Calculated properties

r2SCAN run on Mg₄Ir₇As₆ (space group Im-3m) finished: bulk modulus B = 174 GPa
r2SCAN run on Lu₂Rh₉B₆ (space group P6/mmm), (11-20) surface plane finished: γ_surf = 2.11 J/m^2